Within r2SCAN meta-GGA, LiCaMgSiN3 (space group C2/m) is found to have a volume of 11.6 Å³ per atom. Within AM05, MgLaPtGe2 (space group I-4m2) is found to have a density of states within about 0.4 eV of the Fermi level of 0.252 states/eV per atom. Within GGA-PBEsol, a neutral Ge-on-Si antisite (next to 5 Pt, 2 Si and 1 Ti) in TiPt3Si3Ge (space group Pm) (32-atom cell, from the pure elements) is found to have a defect formation energy of 0.46 eV. Within GGA-PBEsol, a (010)-oriented surface of NbPtSi (space group Pnma) (9.5 Å thick film) is found to have a density of states within about 0.2 eV of the Fermi level of 0.720 states/eV per atom.